Calculated properties

1. Li2InSbSe4 (100) surface [I-4m2], film 8.4 angstroms in thickness: HSE theoretical electronic band gap 0.42 eV
2. La4InGa3 [R-3m], (11-20) surface, 13.3 Å film: HSE (remark: doubtful: the cell's symmetry or starting geometry may have kept it from a lower structure) work function 3.10 eV
3. BeHgS2 [R3m]: GGA-PBEsol formation enthalpy -0.52 eV/atom
4. NbW2S5Te, neutral tungsten vacancy (next to 4 S and 2 Te) in a sheet, supercell of 27 atoms: TASK density of states within about 0.4 eV of the Fermi energy 0.350 states/eV per atom